{"compound": "Ru(0001), with a quarter layer of O in hcp hollows (2×2)", "system": "reaction Hf(MeCp)2Me(OMe) → Hf(MeCp)2(OMe)* + Me* (Hf(MeCp)2Me(OMe) = methoxo(methyl)bis(methylcyclopentadienyl)hafnium), 1.01 nm² cell, gas at 10 Pa", "method": "transition-state theory on optB88-vdW//r2SCAN+rVV10", "remark": "r2SCAN+rVV10 missed its lab check on sticking probabilities; a lower path may exist; crowded by its periodic images; the product can fall back, so it assumes a further step that takes 1 s", "log10(r_net / s⁻¹) per site at 150 °C, competing reactions neglected": 4.1, "log10(r_net / s⁻¹) per site at 250 °C, competing reactions neglected": 4.1, "log10(r_net / s⁻¹) per site at 350 °C, competing reactions neglected": 4.0, "log10(r_net / s⁻¹) per site at 450 °C, competing reactions neglected": 2.0}
{"compound": "bare TiN(100)", "system": "tricarbonyl(trimethylenemethane)ruthenium adsorbed on a full inhibitor layer of butylsilane (bound by SiH3(nBu) → SiC4H11* + ½ H2; 5.6 per nm²), 1.78 nm² cell", "method": "rev-vdW-DF2//r2SCAN+rVV10", "remark": "not checked against measurements; its electronic state is in doubt", "molecular E_ads, negative for exothermic adsorption [eV]": -0.26}
{"compound": "amorphous HfO2 with 6.7 OH per nm²", "system": "reaction [C4H9S]* + HfCpCl3 → Cl* + [C4H9S]Hf(C5H5)Cl2 (HfCpCl3 = trichloro(cyclopentadienyl)hafnium) at a full inhibitor layer of butanethiol (bound by BuSH + OH* → C4H9S* + H2O; 3.3 per nm²), 1.19 nm² cell, gas at 10 Pa", "method": "transition-state theory on HSE06-D3(BJ)//r2SCAN+rVV10", "remark": "not checked against measurements; from a constrained structure, not a true saddle; in the adsorbed product the ligand only bridges to the surface; one patch of a glass that a learned potential made; the constraint may raise the top; the products lie above the transition state; with estimated vibrations", "log10 of the reverse rate constant in s⁻¹ at 250 °C": 9.3}
{"compound": "amorphous SiO₂ film surface with an areal OH density of 4.1/nm²", "system": "reaction Ru(PhEt)(Et-chd) → Ru(PhEt)* + Et-chd (Ru(PhEt)(Et-chd) = (1-ethyl-1,4-cyclohexadiene)(ethylbenzene)ruthenium) at a full inhibitor layer of trimethoxy(propyl)silane (bound by Si(nPr)(OMe)3 + H* → SiC5H13O2* + CH4O; 2.8 per nm²), 10 Pa gas pressure, 1.45 nm² cell", "method": "transition-state theory on HSE06-D3(BJ)//r2SCAN+rVV10", "remark": "not checked against measurements; from a constrained structure, not a true saddle; one patch of a glass that a learned potential made; the slab has a lower form; with estimated vibrations", "log10[k(250 °C)/s⁻¹] for the adsorbed precursor state reacting": -45.8}